At the PBEsol level, isolated Ru(ads) on biaxially strained Mo(110) (ε = −3%, compressive) (remark: the same calculation in r2SCAN+rVV10 missed its lab check on metal adatoms) shows an E_ads (vs. isolated atom, negative = bound) of -7.175 eV.
At the RPBE level, a single Cu adatom on Cu(111) with Cr in a quarter of its top layer (remark: the same calculation in r2SCAN+rVV10 missed its lab check on metal adatoms; the added element's arrangement is assumed) shows an E_ads (vs. isolated atom, negative = bound) of -2.427 eV.
According to PBEsol, a single tungsten adatom on tungsten (110) with indium on a quarter of the top-layer lattice sites (remark: the same calculation in r2SCAN+rVV10 missed its lab check on metal adatoms; the adatom is metastable, as it's lower once it enters or rearranges the surface; the added element's arrangement is assumed) has an E_ads (vs. isolated atom, negative = bound) of -7.247 eV.
At the r2SCAN+rVV10 level, Ru adatom on Ru(0001), 1.5% biaxial tension (remark: this method missed its lab check on metal adatoms) shows an E_ads (vs. isolated atom, negative = bound) of -5.417 eV.